otherwise Cl-covered Si(001)-2×1, reaction SiH2Cl2(g) → SiH2Cl* + Cl* (dissociative adsorption) at the two atoms of one dimer (bare Si and bare Si), 2.36 nm² cell
functional: HSE06-D3(BJ)//r2SCAN+rVV10 with a CCSD(T) cluster correction
remark: not checked against measurements
adsorption energy before reaction (negative if bound): -0.67 eV
reaction energy (from the separated reactants to the product): -2.31 eV

amorphous SiO2 slab with 4.1 Si-bound CH3 groups per nm² of surface, etch step (*O)3Si(CH3) + HF(g) → (*O)2SiF(CH3) + *OH (HF breaking the Si-O back bond), Si site with initial Si-O bond lengths of 1.62, 1.64 and 1.67 Å and Si-C of 1.85 Å, cleavage of the 1.62 Å bond, 1.45 nm² surface cell
functional: HSE06-D3(BJ)//r2SCAN+rVV10 with a CCSD(T) cluster correction
remark: not checked against measurements; one patch of a glass that a learned potential made; one site of one small amorphous model
adsorption energy before reaction (negative if bound): -0.35 eV